Computed values

DFT (r2SCAN) gives MoRh2Pt6 [P42/mnm, #136] an imaginary part of the dielectric constant due to interband transitions at 0.5 eV of 125, an imaginary part of the dielectric constant due to interband transitions at 0.75 eV of 86, an imaginary part of the dielectric constant due to interband transitions at 1 eV of 88, an imaginary part of the dielectric constant due to interband transitions at 1.25 eV of 85, an imaginary part of the dielectric constant due to interband transitions at 1.5 eV of 64 and an imaginary part of the dielectric constant due to interband transitions at 2 eV of 40. DFT (r2SCAN) predicts that La2Pd3GaAl4 [P-4m2, #115] has an imaginary part of the dielectric constant due to interband transitions at 3 eV of 7.1 and an imaginary part of the dielectric constant due to interband transitions at 5 eV of 7.1. DFT (r2SCAN) gives LaY2Pt2 [P4/mbm, #127] an imaginary part of the dielectric constant due to interband transitions at 3 eV of 11 and an imaginary part of the dielectric constant due to interband transitions at 5 eV of 8.0. DFT (r2SCAN) predicts that Y3RuAl3Si2 [P-62m] has an imaginary part of the dielectric constant due to interband transitions at 0.5 eV of 16, an imaginary part of the dielectric constant due to interband transitions at 0.75 eV of 20, an imaginary part of the dielectric constant due to interband transitions at 1 eV of 19, an imaginary part of the dielectric constant due to interband transitions at 1.25 eV of 22, an imaginary part of the dielectric constant due to interband transitions at 1.5 eV of 20 and an imaginary part of the dielectric constant due to interband transitions at 2 eV of 17. DFT (r2SCAN) gives PtAgAu4 [Cmmm, #65] an imaginary part of the dielectric constant due to interband transitions at 0.5 eV of 57, an imaginary part of the dielectric constant due to interband transitions at 0.75 eV of 31, an imaginary part of the dielectric constant due to interband transitions at 1 eV of 27, an imaginary part of the dielectric constant due to interband transitions at 1.25 eV of 17, an imaginary part of the dielectric constant due to interband transitions at 1.5 eV of 16 and an imaginary part of the dielectric constant due to interband transitions at 2 eV of 14. DFT (r2SCAN) predicts that Mg14AlSn [Amm2, #38] has an imaginary part of the dielectric constant due to interband transitions at 3 eV of 3.5 and an imaginary part of the dielectric constant due to interband transitions at 5 eV of 0.70. DFT (r2SCAN) predicts that Rh5In6 [Immm, #71] has an imaginary part of the dielectric constant due to interband transitions at 0.5 eV of 63, an imaginary part of the dielectric constant due to interband transitions at 0.75 eV of 34, an imaginary part of the dielectric constant due to interband transitions at 1 eV of 30, an imaginary part of the dielectric constant due to interband transitions at 1.25 eV of 26, an imaginary part of the dielectric constant due to interband transitions at 1.5 eV of 20 and an imaginary part of the dielectric constant due to interband transitions at 2 eV of 13. DFT (r2SCAN) gives BaMg2Ga2 [I4/mmm] an imaginary part of the dielectric constant due to interband transitions at 3 eV of 8.9 and an imaginary part of the dielectric constant due to interband transitions at 5 eV of 4.3. DFT (r2SCAN) predicts that PdGeBi [C2/m, #12] has an imaginary part of the dielectric constant due to interband transitions at 0.5 eV of 52, an imaginary part of the dielectric constant due to interband transitions at 0.75 eV of 49, an imaginary part of the dielectric constant due to interband transitions at 1 eV of 49, an imaginary part of the dielectric constant due to interband transitions at 1.25 eV of 42, an imaginary part of the dielectric constant due to interband transitions at 1.5 eV of 28 and an imaginary part of the dielectric constant due to interband transitions at 2 eV of 28. DFT (r2SCAN) gives BaAl2Si2 [P-3m1, #164] an imaginary part of the dielectric constant due to interband transitions at 0.5 eV of 1.0, an imaginary part of the dielectric constant due to interband transitions at 0.75 eV of 0.82, an imaginary part of the dielectric constant due to interband transitions at 1 eV of 11, an imaginary part of the dielectric constant due to interband transitions at 1.25 eV of 13, an imaginary part of the dielectric constant due to interband transitions at 1.5 eV of 9.3 and an imaginary part of the dielectric constant due to interband transitions at 2 eV of 8.1. DFT (r2SCAN) predicts that Ca2RhAg [Fm-3m] has an imaginary part of the dielectric constant due to interband transitions at 0.5 eV of 49, an imaginary part of the dielectric constant due to interband transitions at 0.75 eV of 84, an imaginary part of the dielectric constant due to interband transitions at 1 eV of 69, an imaginary part of the dielectric constant due to interband transitions at 1.25 eV of 28, an imaginary part of the dielectric constant due to interband transitions at 1.5 eV of 17 and an imaginary part of the dielectric constant due to interband transitions at 2 eV of 14. DFT (r2SCAN) predicts that Zr4Co7Ge6 [Im-3m, #229] has an imaginary part of the dielectric constant due to interband transitions at 3 eV of 17 and an imaginary part of the dielectric constant due to interband transitions at 5 eV of 12.